{"formula": "bare (110)-oriented In₀.₅Ga₀.₅As substrate", "case": "etch step *AsH + HF(g) → F (on 1 In) + *AsH-H (HF splitting its H-F bond; once the site has reacted with 1 HF), 1.46 nm² cell", "xc": "r2SCAN+rVV10", "remark": "the alloy is an ordered stand-in", "As–H distance of the newly created bond at the product geometry [Å]": 1.52}
{"formula": "a free-standing (112) film of 8 cation layers cut from tetragonal (P42/nmc) Hf0.5Zr0.5O2", "case": "indexed on a 3.6 × 3.6 × 5.2 Å cell, Hf and Zr in alternate planes, with 1 × (O replaced by 2 F) on each face per 37 Å² cell", "xc": "LDA on r2SCAN+rVV10 geometries", "remark": "not checked against measurements; it may have no barrier to the lower form; rough, as the bare film leaves this phase; only metastable", "substitution energy per O replaced with 2 F, relative to the clean slab, with HF as reactant and H₂O as by-product (negative if exothermic) [eV]": -2.632}
{"formula": "SiI* + H* ⟶ HI* + Si* over the Si termination of HfSi(210) (axes b < c < a)", "xc": "rev-vdW-DF2", "remark": "this method missed its lab check; the path's real top is probably higher; only an estimate, as no saddle converged", "activation energy relative to the separately adsorbed reactants [eV]": 1.19}
{"formula": "clean (110) facet of NiAl", "case": "ordered monolayer of the phosphonic acid C2H7O3P (R-PO(OH)2 → RPO3H* + ½ H2, R = ethyl), 4.33 molecules per nm², 1 per cell", "xc": "rev-vdW-DF2", "remark": "this kind of calculation missed its lab check", "monolayer thickness (top atom of the uncoated surface to top atom of the molecules, excluding H) [Å]": 5.4}
{"formula": "interstitial oxygen in amorphous indium gallium zinc oxide (In:Ga:Zn = 4:2:3)", "case": "at a site where it rests at charge 0 as a peroxide ion, with O bonded to In at 2.14 Å, In at 2.25 Å, In at 2.34 Å, and O bonded to In at 2.15 Å, Fermi level at the conduction band minimum, against ½O2", "xc": "DD-PBE0", "remark": "a learned potential made the glass; not checked against measurements, and a related check on crystals missed; a single hole may be bound too weakly; one site in one model", "E^f (q = -1) [eV]": 0.33}
{"formula": "amorphous multicomponent oxide with In, Ga and Zn cations in a mole ratio of 5:1:3", "case": "In atom (neighbours O at 2.04, 2.20, 2.21, 2.35 and 2.43 Å; H at 1.89 Å; nearest metal Zn at 3.18 Å; 1.89 Å from the defect) at an O vacancy with one H 3.7 Å away (charge +1; as H on metal; the missing O was bonded to 3 In and 1 Zn; the metals nearest to the vacant site are Zn at 1.6 Å, In at 2.1 Å, In at 2.6 Å, Zn at 3.0 Å and In at 3.0 Å)", "xc": "LAK ΔSCF on r2SCAN geometries", "remark": "not checked against measurements; a learned potential made the glass; without the cell's charged background, about 0.2 eV higher per unit of positive charge", "In 3d binding energy relative to the average for indium in the defect-free film [eV]": 0.20}
{"formula": "4H-silicon carbide", "case": "hydrogen–oxygen complex (Hᵢ–O_C), 4H polytype, charge -1, on the C site with 4 Si at 1.89 Å, atom: O with 2 Si at 1.63 to 1.70 Å, part of the defect", "xc": "r2SCAN ΔSCF", "remark": "such values missed their lab check", "O 1s core-level shift with respect to O_C in the +2 charge state [eV]": -3.57, "O 1s initial-state CLS vs. O_C (q = +2) [eV]": -4.12, "final-state component of the O 1s CLS (vs. O_C with q = +2) [eV]": 0.55}
{"formula": "aqueous-phase scission of the molybdenum–oxygen bond in MoO₂(OH)-OMoO₂OH (a molecular model for MoO₃) by HF", "case": "2 further explicit waters, etchant at 1 mol/L, a path on which the metal first binds the new group", "xc": "ωB97M-V/SMD//B3LYP-D4", "remark": "this method missed its lab check; the change with temperature is unreliable; the metal has fewer neighbors than in many solids, so may react far more easily than its film; the metal may hold too few waters; ωB97M-V's barriers on metals are below measured ones; forms with a further bridge, which can be much lower, were left out", "largest free energy barrier at 80 °C measured from the reactants or any preceding minimum [kJ mol⁻¹]": 46.3, "log10 of the reaction rate per bond in 1/s from the Eyring equation at 80 °C with 1 M etchant": 6.0}
{"formula": "hydroxylated monoclinic ZrO2(-111), with 4.5 bridging OH per nm²", "case": "Cl atom (in BCl2; bonded to B, and to Zr of the surface; one of 2 alike) of the adsorbed product of the step O-H* + BCl3 → O-BCl2* + HCl, coverage 0.75 per nm²", "xc": "PBEsol ΔSCF on r2SCAN+rVV10 geometries", "remark": "its lab check passed, but had no case like this; the product may have lower forms", "E_B(Cl 2p3/2) (adsorbate-free surface E_vac = 0, calibrated to one experimental line) [eV]": 203.70}
{"formula": "bare monoclinic HfO2(001)", "case": "surface Hf atom (bonded to 4 O, and to F of the adsorbate; 0.9 Å below the adsorbate-free surface's top heavy atom) beside intact adsorbed BF3, coverage 0.95 per nm²", "xc": "PBEsol ΔSCF on r2SCAN+rVV10 geometries", "remark": "its lab check passed, but had no case like this; the surface is metastable, as it has a lower form; partly dissociated, with a bond stretched by over 18%; at best metastable, as a reacted form is lower; a bond of the surface opens; less sure for a transition metal in a compound", "Hf 4f7/2 BE shift from the substrate signal [eV]": 0.30}
{"formula": "the reaction Co(CO)3(NO)* → Co(CO)2(NO)* + CO* on Co/Si-terminated CoSi2(110)", "xc": "harmonic transition-state theory on RPBE//rev-vdW-DF2", "remark": "a bond is so stretched that an adsorbate may be little more than its pieces; a ligand is bound by another atom than usual; the barrier may be far too high, as the path may not begin at the reactant's lowest pose; it probably has a faster way to split; the saddle is mainly another motion than the bond's breaking", "log10 of the forward rate constant in s⁻¹ at 200 °C": 6.0, "log10 of the forward rate constant in s⁻¹ at 300 °C": 7.3, "log10 of the forward rate constant in s⁻¹ at 400 °C": 8.2}
{"formula": "Ga-Zn-O in the amorphous phase (Ga:Zn at. ratio 1:2)", "case": "O atom (bonded to 1 Ga and 3 Zn; 3.12 Å from the defect) at an O vacancy (charge 0; the missing O was bonded to 3 Ga; nearest metals Ga at 1.4 Å, Ga at 1.7 Å, Ga at 2.4 Å, Zn at 3.4 Å and Zn at 3.7 Å)", "xc": "DFT-r2SCAN", "remark": "not checked against measurements; a learned potential made the glass; includes a lasting rearrangement of the glass; with the core hole its sign may differ", "initial-state O 1s core-level shift (CLS) from the mean O binding energy in the defect-free film [eV]": 0.13, "O 1s binding energy shift in the initial-state approximation, relative to the same atom without the defect [eV]": 0.12}
{"formula": "amorphous Ga2O3", "case": "Ga atom (bonded to 5 O; 3.57 Å from the defect) at interstitial H (charge +1; as a hydroxyl; nearest metals Ga at 2.4 Å, Ga at 2.4 Å, Ga at 2.6 Å, Ga at 2.7 Å and Ga at 3.4 Å)", "xc": "DFT-r2SCAN", "remark": "not checked against measurements; a learned potential made the glass; without the cell's charged background, about 0.2 eV higher per unit of positive charge; with the core hole its sign may differ", "initial-state Ga 1s core-level shift (CLS) from the mean Ga binding energy in the defect-free film [eV]": -0.08, "Ga 1s binding energy shift in the initial-state approximation, relative to the same atom without the defect [eV]": 0.17}
{"formula": "w-aluminum nitride", "case": "silicon–hafnium complex (Si_Al–Hf_Al), in its lowest form at each charge", "xc": "DD-r2SCAN", "remark": "not checked against measurements", "V_rel (q = 0) [Å3]": 7.8, "dE_f/dε for biaxial strain in the (001) plane, tension positive, q = 0 [meV/%]": -146, "strain derivative of the defect formation energy for uniaxial stress along [100] (tensile strain positive), charge state 0, minimum over defect orientations [meV/%]": -79, "maximum ∂E_form/∂ε over orientations, uniaxial tension along [100] with lateral relaxation, charge state 0 [meV/%]": -19}
{"formula": "β-Si3N4(0001) with 6.0 F and 6.0 NH per nm²", "case": "one impact of a neutral 25 eV Ar atom, incident along the normal, aimed at a point 0.1 Å from the highest Si atom, on a line that passes 0.93 Å from F 1.1 Å above the top and 0.10 Å from Si 0.1 Å below the top, slab at 0 K, depths below the host's highest atom, negative above it", "xc": "r2SCAN molecular dynamics", "remark": "one trajectory, not a mean", "E_kin,proj(t = 1.2 fs) [eV]": 25.01, "E_kin,proj(t = 7.1 fs) [eV]": 24.87, "E_kin,proj(t = 13.1 fs) [eV]": 23.32, "E_kin,proj(t = 19.5 fs) [eV]": 16.12, "E_kin,proj(t = 21 fs) [eV]": 14.24, "E_kin,proj(t = 28.2 fs) [eV]": 8.95}
{"formula": "α-cristobalite SiO₂(101) surface with 4.9 single silanol groups per nm²", "case": "band of the Si-O stretch of OH bonded to Si (mixed with the motion of the slab's own bonds; 4 modes per cell) at the reacting site after the step O-H* + SiMe3Cl → O-SiMe2Cl* + CH4, 1.6 nm² cell", "xc": "r2SCAN+rVV10", "remark": "such values missed their lab check in r2SCAN+rVV10; the product may have lower forms", "ω_harm (intensity-weighted mean) [1/cm]": 971, "harmonic frequency with H replaced by D [1/cm]": 943}
{"formula": "amorphous multicomponent oxide with In, Ga and Zn cations in a mole ratio of 2:1:2", "case": "O atom (bonded to 2 In, 1 Ga and 1 Zn; 2.88 Å from the defect) at interstitial H (charge +1; as a hydroxyl; nearest metals In at 2.5 Å, In at 2.5 Å, In at 2.7 Å, Zn at 3.0 Å and In at 3.3 Å)", "xc": "DFT-r2SCAN", "remark": "such values missed their lab check; a learned potential made the glass", "NQCC C_Q for ¹⁷O [MHz]": -2.62, "quadrupolar asymmetry": 0.72}
{"formula": "MoS₂ monolayer with 5.7 added O atoms/nm²", "case": "recoil ejection of S from the surface, kick along the outward normal to the S atom, which has 2 S-Mo and 1 S-S bonds to the surface and lies 4.55 Å below the highest atom, 1.40 nm² cell at 0 K, one trajectory after a recoil of 6.802 eV", "xc": "r2SCAN molecular dynamics", "outward normal displacement of S at t = 8.56 fs [Å]": 0.53, "outward normal displacement of S at t = 18.58 fs [Å]": 1.06, "outward normal displacement of S at t = 28.56 fs [Å]": 1.50, "outward normal displacement of S at t = 42.61 fs [Å]": 2.03, "outward normal displacement of S at t = 58.8 fs [Å]": 2.54, "outward normal displacement of S at t = 76.29 fs [Å]": 3.02}
{"formula": "amorphous multicomponent oxide with In, Ga and Zn cations in a mole ratio of 1:3:6", "case": "O atom (bonded to 1 Ga and 3 Zn; 2.76 Å from the defect) at an O vacancy (charge 0; the missing O was bonded to 2 Ga and 1 Zn; nearest metals Ga at 1.0 Å, Ga at 2.0 Å, Zn at 2.4 Å, Zn at 3.1 Å and Zn at 3.6 Å)", "xc": "LAK on r2SCAN geometries", "remark": "such values missed their lab check; a learned potential made the glass; the sign means little, as η is near 1", "NQCC C_Q for ¹⁷O [MHz]": 1.32}
{"formula": "Si in-diffusion at Al-terminated Al₃Ti(110)", "case": "1.4 Si atoms/nm², from its most stable site up to 2.15 Å deep to that 2.15 to 5 Å deep", "xc": "BEEF-vdW on rescaled rev-vdW-DF2 geometries", "remark": "not checked against measurements; metastable, as a structure with a displaced host atom lies over 1 eV lower; a lower minimum on the outer side makes the barrier from there higher; the saddle leads to a state with a displaced host atom; not the effective barrier, as the route passes a lower minimum that would trap the atom", "energy of the saddle point relative to the starting site, without zero-point energy [eV]": 0.86}
{"formula": "transition state of the gas-phase protolysis MoHCp2I + HI → MoCp2I2 + H2", "case": "singlet path", "xc": "ωB97X-D3(BJ)", "incipient H–H bond length [Å]": 0.77, "Mayer bond order of the nascent H–H bond": 0.82}
{"formula": "gas-phase reaction CoCp2 + Si(OH)4 → Co(OSi(OH)3)Cp + CpH", "case": "second reactant: a molecular model of a silanol, in a model with no Si-H; surface modeled: silica", "xc": "ωB97M-V//ωB97X-D3(BJ)", "remark": "not checked against measurements; the new group bends back onto the metal, which a surface may not allow", "ΔH of reaction at 298 K [kJ mol⁻¹]": 52.8}
{"formula": "formation of [Ta(C₅H₉NO₂)(OH)₅] and H₂O from [TaO(OH)₃(H₂O)₂] and C₅H₉NO₂ in aqueous solution", "case": "ligand, in any protonation state: L-prolinate", "xc": "LC-ωPBE-D3(BJ)/SMD//B3LYP-D4 with no outer waters", "remark": "not checked against measurements, and ωB97M-V/SMD's mean absolute error on binding constants is 9.3 log units", "log_10 K (25 °C)": 3.8}
{"formula": "SiH4 adsorbed on Si-terminated Mo3Si(110) precovered with 17.7 Si per nm²", "case": "1.35 nm² cell", "xc": "r2SCAN+rVV10//rev-vdW-DF2", "remark": "the same calculation in rev-vdW-DF2 missed its lab check on clean surfaces; the search may have missed a lower arrangement of the layer", "adsorption energy (negative values indicate binding) [eV]": -0.32}
{"formula": "Al₂O₃/GaN(0001) stack", "case": "Ga atom (bonded to 2 N at 1.97 to 2.00 Å, 1 O at 2.19 Å and 1 Al at 2.52 Å; 2.1 Å from the defect's centre; 0.6 Å into the GaN from the interface at the Ga face (0001) of GaN) at an N vacancy (charge +1; 1.5 Å into the GaN from the interface at the Ga face (0001) of GaN) in a stack", "xc": "PBEsol ΔSCF on HSE06 geometries", "remark": "atoms' shifts narrowly missed their lab check; one small model of the interface; the glass has partly ordered; includes a wider rearrangement of the stack; atoms move off their sites", "XPS binding-energy shift of Ga 2p from the same atom's defect-free value [eV]": 0.17, "initial-state Ga 2p binding energy shift relative to the same atom in the defect-free structure [eV]": 0.47, "final-state relaxation contribution to the Ga 2p BE shift vs. the same atom with no defect [eV]": -0.30}
{"formula": "bare bixbyite In2O3(111)", "case": "surface In atom (bonded to 5 O, and to F of the adsorbate; 1.2 Å below the adsorbate-free surface's top heavy atom; one of 4 alike) beside reacted MoF6 (split into F5MoO (with O from the slab, on In) and F (on In)), coverage 0.56 per nm²", "xc": "HSE06 ΔSCF on r2SCAN+rVV10 geometries", "remark": "its lab check passed, but had no case like this; other products may be lower", "In 3d5/2 BE shift from the substrate signal [eV]": 0.21}
{"formula": "CH₃O adsorbed on I-precovered Mo(110) with 5.3 I atoms per nm²", "case": "1.12 nm² cell", "xc": "optB88-vdW//rev-vdW-DF2", "remark": "the same calculation in rev-vdW-DF2 missed its lab check on clean surfaces; the layer rearranges into a higher form than its reference, and a lower one may exist", "formation energy referenced to gas-phase CH₄, H₂O and H₂ [eV]": -0.17, "change in adsorption energy relative to the clean surface (positive = weaker binding) [eV]": 0.46}
{"formula": "2-atom Ni cluster on H-passivated Si(111) with one H per surface Si atom", "case": "lowest form found, including any reaction with the surface", "xc": "r2SCAN+rVV10", "remark": "an atom lies within the surface; the lowest form lies wholly beneath the top layer; it reacts with the surface, and a lower structure may well be missing", "distance to the nearest surface Si atom [Å]": 2.28}
{"formula": "oxidative reaction of H₂O₂ with the Si–H bond of the silicon model cluster Si(SiH₃)₃–H in aqueous medium", "case": "1 further explicit water, etchant at 1 mol/L, multistep oxidation", "xc": "B3LYP-D4/C-PCM", "remark": "this method missed its lab check", "rise in G at 25 °C evaluated between the same two points as the ωB97M-V barrier [kJ mol⁻¹]": 155.5}
{"formula": "In-Zn-O in the amorphous phase (In:Zn at. ratio 5:1)", "case": "Zn atom (bonded to 4 O; 3.43 Å from the defect) at interstitial H (charge -1; as a hydroxyl; nearest metals Zn at 2.5 Å, In at 2.7 Å, In at 2.9 Å, In at 2.9 Å and In at 3.1 Å)", "xc": "DFT-r2SCAN", "remark": "such values missed their lab check; a learned potential made the glass; it may ionize in a larger cell; metals trap two of the electrons, and in HSE06 such forms are almost never as stable as charge +1; includes a lasting rearrangement of the glass", "⁶⁷Zn quadrupole coupling constant (C_Q) [MHz]": -24.2, "quadrupolar asymmetry": 0.19}
{"formula": "zinc-blende GaAs", "sg": "F-43m", "case": "Ga on As's site next to Ga on As's site, charge +1, spin 1/2, about Cs symmetry, nucleus: Ga with 4 Ga at 2.56 to 2.91 Å, part of the defect and with the most spin", "xc": "DD-PBE0 on HSE06 geometries", "remark": "the ground state is unsure; the isotropic part lacks core polarization", "isotropic hf interaction constant a of ⁶⁹Ga [MHz]": -119, "axial hyperfine coupling constant b of ⁶⁹Ga (with A∥ = a + 2b) [MHz]": 71.5}
{"formula": "Pca2₁ Hf₀.₅Zr₀.₅O₂ with 3.12% Be on cation sites, compensated by vacancies on 1.56% of O sites", "case": "clamped to the polar phase's (111) plane at 0% biaxial strain, in its own lowest orientation, one quasi-random Zr16Hf15BeO63 cell", "xc": "r2SCAN+rVV10", "remark": "not checked against measurements", "ΔE relative to the polar Pca2_1 film [meV per formula unit]": 0.0}